Rb2GaBrF4 (space group P4/mmm) / r2SCAN+rVV10 / volume 19.1 Å³/atom
CaIr2Si2 (space group I4/mmm) / GGA-PBE / volume 16.9 Å³/atom